Computed values

crystal & system & theory & remark & surface excess stress parallel to the cell edge of length 4.90 Å (positive values indicate tension) [N/m] & surface stress perpendicular to the 4.90 Å cell edge (tensile positive) [N/m] & magnitude of the shear component of the surface stress along the 4.90 Å axis [N/m] \\
\hline
a free-standing (001) film of 5 cation layers cut from non-polar orthorhombic (Pbcn) HfO2 & indexed on a 4.9 × 5.7 × 5.2 Å cell, bare & r2SCAN+rVV10 & not checked against measurements & 1.22 & -1.11 & 0.01 \\